Calculated properties

Mn2NaAsS (P4mm, no. 99) by r2SCAN → lead of the best altermagnetic order over the best other -0.1 meV per magnetic atom, mean altermagnetic splitting 0.319 eV, largest altermagnetic splitting 0.77 eV
CuNa2F6 (P4_2/mnm, no. 136) by r2SCAN → density 3.16 g/cm³, energy above competing phases 26 meV/atom, cohesive energy 3.36 eV/atom
Lu2RbF7 (Imma, no. 74) by r2SCAN+rVV10 → volume 15.1 Å³/atom
V2Rb2OS2 (I4/mmm, no. 139) by r2SCAN → largest atomic moment 2.00 μB, magnetisation 0.00 T, lead of parallel spins over the best other order -302.3 meV per magnetic atom
Li4Mn5O9 (P1) by HSE06 → band gap by HSE06 0.61 eV
VNa2SiO5 (P4/nmm, no. 129) by r2SCAN+U → formation energy -2.62 eV/atom
Zr3HfCN3 (Pm-3m, no. 221) by r2SCAN → shear modulus 174 GPa, Young's modulus 428 GPa
Ba4Sr2Ta2O11 (Amm2) by HSE06 → magnetic moment 0.00 μB/atom